First-principles data

rVV10 run on HfZrPtTe6 [P3m1], neutral Te vacancy (site 2 of 6), 36-atom cell, from the pure elements finished: formation enthalpy = 3.18 eV